Computed values

At the HSE06 level, NiTiSi in P63mc, #186 shows a formation energy of -0.85 eV per atom.

At the PBEsol level, AgPtCaGe2 in I-4m2, #119 shows a formation energy of -0.53 eV per atom.